DFT results

We ran r²SCAN+rVV10 on the reaction [CH3O3S]* + Mo(CO)6 → [CH3O3S]Mo(CO)5* + CO at a full inhibitor layer of methanesulfonic acid (bound by MeSO3H + OH* → CH3SO3* + H2O; 3.4 per nm²) on amorphous SiO2 with 4.1 OH/nm² (1.45 nm² cell) (remark: one patch of a glass that a learned potential made; the slab has a lower form) and found that its Bader charge of the reacting O atom at the transition state is -1.40 e, its Bader charge of the reacting Mo atom at the transition state is 1.43 e and its Bader charge of the reacting C atom at the transition state is 1.17 e.
We ran HSE06 on substitutional C on the O site plus added H near the a-SiO2/a-InGaZnO4 heterointerface (interface model 2) (1.7 Å into the amorphous SiO2 from interface 1) (remark: one site in one model; not checked against measurements) and found that its binding energy (positive if bound) relative to a free H atom (charge +1 before and after) is 4.05 eV, its binding energy (positive if bound) relative to a free H atom (charge 0 before and after) is 4.58 eV, its binding energy (positive if bound) relative to a free H atom (Fermi level at mid-gap of amorphous InGaZnO4) is 3.54 eV and its binding energy (positive if bound) relative to a free H atom (Fermi level at the CBM of amorphous InGaZnO4) is 4.05 eV.
We ran B3LYP-D4/C-PCM on the third transition state in the aqueous cleavage of the Si-Si bond of Si(OH)-Si under the dimer of a nine-atom cage cut from Si(100) and capped with H (a cluster model of silicon) by F⁻ (3 further explicit waters, etchant at 1 mol/L, associative path; at this point: H transfer) and found that its Si-Si distance (bond to the leaving group) is 3.914 Å and its magnitude of the imaginary frequency is 926 cm-1.
When V_O defect in amorphous Ga-Zn oxide, Ga/Zn = 2/1 (168-atom sample no. 7) is calculated with HISS + transition-state theory with r²SCAN prefactors (remark: a learned potential made the glass; not checked against measurements; the highest saddle's energy is only estimated; corrected for the glass's own relaxation), the log10 of the defect's diffusivity in cm²/s (charge +2, at 100 °C) is -30.3, the log10 of the defect's diffusivity in cm²/s (charge +2, at 200 °C) is -24.2, the log10 of the defect's diffusivity in cm²/s (charge +2, at 300 °C) is -20.2 and the log10 of the defect's diffusivity in cm²/s (charge +2, at 400 °C) is -17.4.
When a Zn atom (bonded to 5 O at 1.95 to 2.28 Å) in amorphous In-Ga-Zn oxide (In:Ga:Zn = 2:3:1) (defect-free, quenched sample 1) is calculated with r2SCAN (remark: such values missed their lab check; a learned potential made the glass; the sign means little, as η is near 1), the quadrupole coupling C_Q of ⁶⁷Zn is 17.8 MHz and the field-gradient asymmetry η is 0.91.
We ran LDA on tetragonal (P42/nmc) Hf0.25Zr0.75O2 with Gd on 12.5% of the cation sites and compensating vacancies on 3.12% of the O sites (stress-free, one quasi-random Zr21Hf7Gd4O62 cell) (remark: not checked against measurements; the atoms moved further after the cell was relaxed, which leaves some stress) and found that its mean optical permittivity is 5.34.
When HCOO adsorbed on Ru(0001) precovered with 1.9 (Cp) per nm² (1.59 nm² cell) is calculated with RPBE//rev-vdW-DF2 (remark: the same calculation in rev-vdW-DF2 missed its lab check on clean surfaces), the formation energy (against H2O(g), CH4(g) and H2(g)) is 1.53 eV.
When Sb-site Si at the (111) ISF in indium monoantimonide [F-43m] (charge -1, relative to its site in the bulk on the polar fault's lower-energy side) is calculated with r²SCAN (VASP) (remark: not checked against measurements; uncertain by about 0.005 eV from the potential step across the fault), the site energy (0.5 Å from the fault's middle towards the anion face, in hexagonal stacking) is 0.041 eV, the site energy (3.3 Å from the fault's middle towards the cation face, in hexagonal stacking) is 0.028 eV, the site energy (4.3 Å from the fault's middle towards the anion face, in cubic stacking) is 0.013 eV and the site energy (7.1 Å from the fault's middle towards the cation face, in cubic stacking) is 0.006 eV.
We ran HSE06 ΔSCF on r²SCAN+rVV10 geometries on a Cl atom (bonded to Sn; accepting 2 H bonds from N; one of 4 alike) of intact adsorbed SnCl4 on β-Si3N4(0001) with 6.0 NH2 and 6.0 NH per nm² (coverage 0.67 per nm²) (remark: its lab check passed, but had no case like this) and found that its core-level Cl 2p3/2 binding energy (from the vacuum level of the adsorbate-free surface, calibrated to one measured line) is 202.73 eV.
When gaseous SbF2Br⁻ (doublet, anion of: bromodifluoroantimony) is calculated with ωB97X-D3(BJ), the Hirshfeld spin population on the Br atom is 0.05.
When a substitutional nitrogen impurity (N_O) in amorphous InGaZnO4 prepared by melt quenching at 270 K/ps (at an O site originally bonded to Ga at 1.82 Å, In at 2.14 Å, In at 2.32 Å, Fermi level at the conduction band minimum, against ½N2 and ½O2) is calculated with DD-PBE0 (remark: a learned potential made the glass; not checked against measurements, and a related check on crystals missed; one site in one model), the formation energy (charge +1) is 5.23 eV and the formation energy (charge -1) is 3.20 eV.
When the reaction SiPh(OMe)3 → C9H13O3Si* + H* (by C-H scission; SiPh(OMe)3 = trimethoxy(phenyl)silane) on clean (111) surface of copper (1.48 nm² cell, gas at 10 Pa) is calculated with transition-state theory on r²SCAN+rVV10 (remark: this method missed its lab check on sticking probabilities), the Arrhenius activation energy of the reaction from the adsorbed state (250 °C) is 1.45 eV, the log10 of the prefactor of the reaction from the adsorbed state in s⁻¹ (250 °C) is 13.0, the log10 of the rate constant of the reaction from the adsorbed state in s⁻¹ (250 °C) is -0.9, the log10 of the reverse rate constant in s⁻¹ (250 °C) is 5.1 and the log10 of the reaction probability per collision (250 °C) is -5.9.
When the reaction H2 → H* + H* on clean RuO2(110) surface (1.18 nm² cell, gas at 10 Pa) is calculated with transition-state theory on r²SCAN+rVV10 (remark: this method missed its lab check on barriers; r2SCAN+rVV10's magnetism here may be an artefact; the product can fall back, so it assumes a further step that takes 1 s), the log10 of the net rate per site in s⁻¹, ignoring competing reactions (150 °C) is 0.8, the log10 of the net rate per site in s⁻¹, ignoring competing reactions (250 °C) is -1.3, the log10 of the net rate per site in s⁻¹, ignoring competing reactions (350 °C) is -2.8 and the log10 of the net rate per site in s⁻¹, ignoring competing reactions (450 °C) is -3.8.
We ran DD-PBE0 on r²SCAN geometries on antimony interstitial in hydrogenated SiCN glass, 39 at.% hydrogen (charge +1, Fermi level at mid-gap, mean over cells' lowest sites) (remark: not checked against measurements; the glass is a bond-switching model; the glass settled further in some cells) and found that its solution energy (against a free Sb atom) is -0.26 eV.
When the reaction CH3* + H* → CH2* + H2(g) (elimination from an adsorbed fragment; the group's H leaves with the other site's H, and its C atom bonds to that site) at an atom of a step's edge and the lower terrace's nearest (Si-CH3 and C-H) on otherwise H-covered 4H-SiC(000-1) with bilayer steps (2.62 nm² cell) is calculated with transition-state theory on r²SCAN+rVV10 (remark: not checked against measurements), the log10 of the rate constant of crossing the barrier in s⁻¹ (1100 °C) is -0.4, the log10 of the rate constant of crossing the barrier in s⁻¹ (1350 °C) is 2.0 and the log10 of the rate constant of crossing the barrier in s⁻¹ (1600 °C) is 3.8.
When the reaction AlMe2(OiPr) → AlC4H10O* + CH3* (AlMe2(OiPr) = isopropoxodimethylaluminium) at a full inhibitor layer of (dimethylamino)trimethylsilane (bound by SiMe3(NMe2) → SiC5H14N* + ½ H2; 2.0 per nm²) on clean (110) surface of tungsten (1.48 nm² cell) is calculated with rev-vdW-DF2//r²SCAN+rVV10 (remark: not checked against measurements; other bonds change too), the reaction energy (from the separated reactants to the adsorbed products) is -1.31 eV.
We ran HSE06 on hydrogen interstitial defect in amorphous In-Ga-Zn oxide of metal composition In:Ga:Zn = 1:4:1 (remark: a learned potential made the glass; the activation energy is too high, to judge by measurements) and found that its standard deviation over samples of the long-range migration barrier from the deepest site (charge +1) is 0.13 eV.
We ran ωB97M-V//PBE0-D3(BJ) on the gas-phase reaction SbH2(NMe2) → SbH3 + MeN=CH2 (remark: not checked against measurements) and found that its activation enthalpy at 298 K (one step) is 287.7 kJ/mol, its Gibbs energy of activation at 298 K and 1 bar (one step) is 289 kJ/mol, its Gibbs energy of activation at 500 K and 1 bar (one step) is 289 kJ/mol and its Gibbs energy of activation at 700 K and 1 bar (one step) is 290 kJ/mol.
When the reaction PH2* → PH* + H* on Si-terminated tetragonal MoSi2(112) is calculated with RPBE//rev-vdW-DF2 (remark: not checked against measurements), the reaction energy (each species adsorbed separately) is -0.30 eV.
When the transition state of the gas-phase ligand exchange WF6 + Al(CH3)2Cl → WClF5 + Al(CH3)2F (singlet path, step 1 of 2) is calculated with ωB97X-D3(BJ), the W-F distance (bond that the reaction breaks) is 1.94 Å, the W-F Mayer bond order (bond that the reaction breaks) is 0.70, the Al-Cl distance (bond that the reaction breaks) is 2.17 Å, the Al-Cl Mayer bond order (bond that the reaction breaks) is 0.91, the W-Cl distance (bond that the reaction forms) is 3.35 Å and the W-Cl Mayer bond order (bond that the reaction forms) is 0.21.
When the reaction [C2H3O2]* + Hf(NMe2)4 → NMe2* + [C2H3O2]Hf(NMe2)3* (Hf(NMe2)4 = tetrakis(dimethylamido)hafnium) at a full inhibitor layer of acetic acid (bound by AcOH → C2H3O2* + ½ H2; 5.6 per nm²) on bare TiN(100) (1.78 nm² cell) is calculated with r²SCAN+rVV10 (remark: not checked against measurements; from a constrained structure, not a true saddle), the transition-state energy (relative to the separated reactants) is 2.70 eV.
We ran ωB97X-D3(BJ) on the reactant complex of the gas-phase protolysis PtCl2(CO)2 + CH3CH(CH3)OH → Pt(CH3CH(CH3)O)Cl(CO)2 + HCl (singlet) and found that its Pt-Cl distance (bond that the reaction breaks) is 2.30 Å, its Pt-Cl Mayer bond order (bond that the reaction breaks) is 0.78, its H-O distance (bond that the reaction breaks) is 0.97 Å, its H-O Mayer bond order (bond that the reaction breaks) is 0.95, its Pt-O distance (bond that the reaction forms) is 3.21 Å and its Pt-O Mayer bond order (bond that the reaction forms) is 0.06.
We ran rev-vdW-DF2 with HSE06 band edges on Mo replacing Ti in ordered PbZr0.5Ti0.5O3 [R3m] (with the pure elements as reservoirs) (remark: not checked against measurements) and found that its formation energy with Fermi level in mid gap is 3.18 eV and its most stable charge with Fermi level in mid gap is 2 e.
We ran LDA on magnesium- and zirconium-codoped wurtzite Al0.75Sc0.25N, with 2.08% and 2.08% of cation sites occupied, respectively (stress-free, one quasi-random Al34Sc12ZrMgN48 cell) (remark: the same calculation in r2SCAN+rVV10 missed its lab check) and found that its optical permittivity perpendicular to c is 5.24 and its optical permittivity along c is 5.51.